Q: What does r2SCAN+D3(BJ) give for trigonal Zr₂Ta₂Se₇S [P3̄m1, #164] (pair in the middle configuration)?
A: The minimum distance between the two sulfur atoms is 5.006 Å.

Task: estimate the SCAN+rVV10 result for a (101) slab of tetragonal TlAlPo₂ [I4/mcm, #140] (10.7 Å thick film).
Answer: VBM depth below vacuum 4.98 eV

Task: estimate the SCAN+rVV10 result for a (110) slab of tetragonal Ti₂CO [I4₁/amd, #141] (6.0 Å thick film) (remark: doubtful: it includes the strain energy of another functional's geometry).
Answer: surface energy 3.16 J/m²

Task: estimate the DFT-HSE06 result for orthorhombic Mg₄SnSe₅ [Imm2, #44].
Answer: formation energy from the elements -1.14 eV per atom